compound, symmetry, method, remark, conduction-band effective mass [m₀]
Sr₃S₂Te, #164, TASK, -, 0.41
Sr₂LaNbO₆, #12, PBEsol, doubtful, 0.88
BeMg₃S₂Te₂, #160, optB86b-vdW, -, 0.25
Pb₂TeCl₂, #166, rVV10, -, 0.23
NaICl₂, #15, r2SCAN+D4, -, 0.95
MgCdZn₃O₅, #44, PBEsol, -, 0.15
Li₂TeF₆, #162, PBEsol, doubtful, 1.37
Mg₂SnGeN₄, #31, SCAN+rVV10, -, 0.19
Tl₂SeI₄, #139, LDA, -, 0.33
SnZrSi₂O₇, #5, LAK, -, 1.25
Pb3MgS3Se, R3m, r2SCAN, -, 0.28
RbY₂TlS₄, #187, PBEsol, -, 0.77
MgTlAs, P4/nmm, r2SCAN, doubtful: the gap is so narrow that the bands may be inverted, 0.18
RbCdAsBr₃Cl₃, #1, HSE06, -, 1.28
LiYSe₂, #156, WC, -, 0.78
CaGeTe₂, #166, TASK, -, 0.27